| compound | system | method | remark | result |
|---|---|---|---|---|
| two-layer SnSSe on ZrS2 heterostructure in the AbC AcB stacking, with Se-Sn-S sequence from the bottom in the top layer | sites lettered from the bottom, anions in capitals, strained to a common lattice | r²SCAN+rVV10 | not checked against measurements | interlayer spacing between the facing atomic planes 3.088 Å; electrostatic potential step (vacuum above minus below) -235.7 mV; interlayer shear mode of rigid layers 17.6 cm-1; interlayer breathing mode of rigid layers 34.5 cm-1; electron transfer from the lower layer to the upper -1.51 ×10¹² cm⁻² |
| antiparallel bilayer of GaSe-type AlS on GaS in AbbA BaaB stacking | sites lettered from the bottom, anions in capitals, strained to a common lattice | optB86b-vdW | not checked against measurements | interlayer spacing between the facing atomic planes 3.174 Å; electrostatic potential step (vacuum above minus below) 17.3 mV; interlayer shear mode of rigid layers 17.9 cm-1; interlayer breathing mode of rigid layers 36.7 cm-1 |
| bilayer of GaSe-type GaInSe2 (Se-Ga-In-Se from the bottom) on GaSe-type GaInSe2 (Se-In-Ga-Se from the bottom) in AbbA BaaB stacking | sites lettered from the bottom, anions in capitals | DFT (LDA) | not checked against measurements | interlayer spacing between the facing atomic planes 3.078 Å; interlayer shear mode of rigid layers 12.9 cm-1; interlayer breathing mode of rigid layers 25.2 cm-1 |
| bilayer of WSiGeN4 (N-Ge-N-W-N-Si-N from the bottom) on WSiGeN4 (N-Si-N-W-N-Ge-N from the bottom) in AbBcBbA BcCaCcB stacking | sites lettered from the bottom, anions in capitals | DFT (LDA) | not checked against measurements | interlayer spacing between the facing atomic planes 2.861 Å; electrostatic potential step (vacuum above minus below) 92.6 mV; interlayer shear mode of rigid layers 14.3 cm-1; interlayer breathing mode of rigid layers 22.9 cm-1; mean electrostatic potential at the upper layer's atoms minus the lower's 91.1 mV |
| bilayer MoSSe with the S–S interface (Se–Mo–S/S–Mo–Se) and AbA BcB stacking | at -2% biaxial strain, sites lettered from the bottom, anions in capitals | r²SCAN+rVV10 | not checked against measurements | interlayer spacing between the facing atomic planes 3.096 Å; electrostatic potential step (vacuum above minus below) -60.4 mV; interlayer shear mode of rigid layers 18.8 cm-1; interlayer breathing mode of rigid layers 32.1 cm-1; splitting of the top two valence bands at K 62 meV; mean electrostatic potential at the upper layer's atoms minus the lower's -59.0 mV |
| parallel bilayer of H-WTe2 on HfS2 in AbC AbA stacking | sites lettered from the bottom, anions in capitals, strained to a common lattice | DFT (LDA) | not checked against measurements; rough, as the gap is nearly or fully closed | interlayer spacing between the facing atomic planes 3.003 Å; electrostatic potential step (vacuum above minus below) 532.1 mV; interlayer shear mode of rigid layers 17.5 cm-1; interlayer breathing mode of rigid layers 30.0 cm-1 |
| two-layer PtSSe on SnS2 heterostructure in the AbC AcB stacking, with Se-Pt-S sequence from the bottom in the top layer | sites lettered from the bottom, anions in capitals, strained to a common lattice | rev-vdW-DF2 | not checked against measurements; sensitive to the choice of valence shells | interlayer spacing between the facing atomic planes 2.980 Å |
| a bilayer of GaSe-type Ga2SSe (Se-Ga-Ga-S from the bottom) on ZrS2 in AbC AbbA stacking | sites lettered from the bottom, anions in capitals, strained to a common lattice | r²SCAN+rVV10 | not checked against measurements | interlayer spacing between the facing atomic planes 3.125 Å; electrostatic potential step (vacuum above minus below) -135.0 mV; interlayer shear mode of rigid layers 17.4 cm-1; interlayer breathing mode of rigid layers 33.2 cm-1; electron transfer from the lower layer to the upper -2.23 ×10¹² cm⁻² |
| ZrSSe (Se-Zr-S from the top) on ZrS2 in the AbC AbC stacking | sites lettered from the bottom, anions in capitals, strained to a common lattice | optB86b-vdW | not checked against measurements; sensitive to the choice of valence shells | interlayer spacing between the facing atomic planes 2.922 Å |
| a bilayer of boron phosphide on WSSe (Se-W-S from the bottom) in AbA Ba stacking | sites lettered from the bottom, anions in capitals, strained to a common lattice | optB86b-vdW | not checked against measurements; sensitive to the choice of valence shells | interlayer spacing between the facing atomic planes 3.452 Å |
| a parallel bilayer of CdI2-type ZnBr2 on ZrS2 in AbC AbC stacking | sites lettered from the bottom, anions in capitals, strained to a common lattice | rev-vdW-DF2 | not checked against measurements; sensitive to the choice of valence shells | interlayer spacing between the facing atomic planes 3.089 Å |
| bilayer of WSiGeN4 (N-Si-N-W-N-Ge-N from the bottom) on MoSi2N4 in AbBcBbA BcCaCcB stacking | sites lettered from the bottom, anions in capitals, strained to a common lattice | DFT (LDA) | not checked against measurements | interlayer spacing between the facing atomic planes 2.993 Å; electrostatic potential step (vacuum above minus below) -390.4 mV; interlayer shear mode of rigid layers 15.6 cm-1; interlayer breathing mode of rigid layers 25.3 cm-1 |
| bilayer of BiTeI (I-Bi-Te from the bottom) on BiTeI (Te-Bi-I from the bottom) in AbC AcB stacking | sites lettered from the bottom, anions in capitals | DFT (LDA) | not checked against measurements | interlayer spacing between the facing atomic planes 3.116 Å; electrostatic potential step (vacuum above minus below) 8.2 mV; interlayer shear mode of rigid layers 11.5 cm-1; interlayer breathing mode of rigid layers 23.3 cm-1; mean electrostatic potential at the upper layer's atoms minus the lower's 8.1 mV |
| bilayer of GaSe-type Ga2SSe (S-Ga-Ga-Se from the bottom) on GaS in AbbA BccB stacking | sites lettered from the bottom, anions in capitals, strained to a common lattice | r²SCAN+rVV10 | not checked against measurements | interlayer spacing between the facing atomic planes 3.177 Å; electrostatic potential step (vacuum above minus below) 207.9 mV; interlayer shear mode of rigid layers 15.6 cm-1; interlayer breathing mode of rigid layers 28.4 cm-1; electron transfer from the lower layer to the upper 0.49 ×10¹² cm⁻² |
| a bilayer of GaSe-type GaInS2 (S-Ga-In-S from the bottom) in AbbA BaaB stacking | sites lettered from the bottom, anions in capitals | optB86b-vdW | not checked against measurements | interlayer spacing between the facing atomic planes 3.061 Å; electrostatic potential step (vacuum above minus below) -676.5 mV; interlayer shear mode of rigid layers 14.6 cm-1; interlayer breathing mode of rigid layers 29.4 cm-1 |
| monolayer CdCl2 on monolayer SnSe2 in antiparallel AbC AcB stacking | sites lettered from the bottom, anions in capitals, strained to a common lattice | optB86b-vdW | not checked against measurements; sensitive to the choice of valence shells | interlayer spacing between the facing atomic planes 3.078 Å |